Formula  Space group  System  Method  Result
Ge2SiC3  Cm  (010) surface, 9.6 Å film  SCAN  calculated bandgap 0.20 eV
rhombohedral ZnIn2S4  R3m  -  DFT-LDA  heat of formation -0.67 eV/atom
AlLi  I41/amd, No. 141  Mg substitutional on Li, 1-in-16 doping, with -0.75% equibiaxial strain parallel to (001)  r2SCAN meta-GGA  density of electronic states g(E) within roughly 0.4 eV on either side of the Fermi level 0.187 states/eV per atom
ordered Ta0.5Nb0.5N  Cmc21, No. 36  -  GGA-PBEsol  bulk modulus B 350 GPa
InGa2Al2Sb5  R3m  (11-20) surface, 6.7 Å film  PBE+D3  ionization potential (IP) 4.60 eV
diamond cubic Sn  -  -  PET-OMAD-S (machine-learned potential)  ω_max(Γ) of the simulation cell 183.2 cm⁻¹
MoSi6W2  C2/m, No. 12  (110)-oriented surface, 8.5 Å slab  GGA-PBE  electron work function 4.61 eV
TiTa3C3  R3m  -  DFT-LDA  density of electronic states g(E) within roughly 0.4 eV on either side of the Fermi level 0.423 states/eV per atom